Computed values

| formula | space group | case | theory | remark | energy of the cheapest swap of two unlike atoms [eV] |
|---|---|---|---|---|---|
| Pt2S2Sc7 | Imm2 | - | r2SCAN | - | 3.29 |
| Ni2SiP | Pbca | - | r2SCAN | - | 2.22 |
| Al3Co4Fe | P4/mmm | - | r2SCAN | - | 0.15 |
| As2CdSr2 | Cmc2_1 | - | r2SCAN | - | 2.32 |
| Sb8Te3 | R-3m | elements: metals | r2SCAN | - | 0.28 |
| LuInO3 | Ibca | elements: metals | r2SCAN | - | -0.16 |
| AlFe6Ge | P4/mmm | elements: metals | r2SCAN | - | -0.06 |
| In3S6Sc | I4_1/amd | elements: metals | r²SCAN+rVV10 | - | -0.05 |
| PdS3Si | C2/m | - | r²SCAN+rVV10 | - | 2.91 |
| Fe14InSi | P4/mmm | - | r2SCAN | - | -0.68 |
| BaO6TeZr | P-31c | - | r2SCAN | - | 0.38 |
| Fe2Ge3 | R-3c | - | r2SCAN | - | 1.74 |
| La5RhSb2 | Pnma | - | r²SCAN+rVV10 | - | 1.13 |
| Ir3La7 | P6_3mc | - | r2SCAN | another defect is cheaper | 1.48 |
| Pt5ScSi | P4/mmm | - | r2SCAN | - | 3.43 |
| LaPd6Si4 | P-6m2 | - | r2SCAN | - | 1.15 |
| As2Pd2Sr | I4/mmm | - | r²SCAN+rVV10 | - | 1.87 |
| AgAsIn2Se2 | I-4m2 | - | r²SCAN+rVV10 | - | 0.53 |
| InS3Sc | I4_1/amd | elements: metals | r²SCAN+rVV10 | - | -0.06 |
| Fe2Ga3 | P-3m1 | elements: metals | PBEsol | - | 0.91 |
| MgMn2Ni9 | P4/mmm | - | r2SCAN | - | -0.03 |
| HfMnSi2 | Pbam | - | r2SCAN | - | 2.26 |
| LaCuSe2 | P3m1 | elements: metals | r2SCAN | - | 0.61 |
| AgInTe2 | I-42d | - | r²SCAN+rVV10 | - | 0.84 |